Computed values

Crystal  Case  Theory  Remark  E(parent bulk) − E(monoclinic P21/c bulk) [meV per cation]
freestanding (110)-oriented tetragonal HfO₂ (P42/nmc) thin film with a thickness of 2 cation layers  lattice allowed to relax in the film plane, areas evaluated as cut, nothing adsorbed, axes of the 3.6 × 3.6 × 5.2 Å cell  LDA on r2SCAN+rVV10 geometries  not checked against measurements  114.6
freestanding (101)-oriented Hf₀.₅Zr₀.₅O₂ thin film 8 cation layers thick, cut from the ferroelectric orthorhombic Pca2_1 phase  polarization along the c axis, alternating Hf/Zr layers, coverage of 1 NH₃ per 37 Å² on each surface  r2SCAN on r2SCAN+rVV10 geometries  not checked against measurements  54.6